r2SCAN with semicore states predicts that an O atom (bonded to 3 In at 2.06 to 2.35 Å) in amorphous In2O3 (defect-free, quenched sample 5) (remark: such values missed their lab check; a learned potential made the glass) has a ¹⁷O NMR quadrupolar coupling parameter C_Q of 4.84 MHz.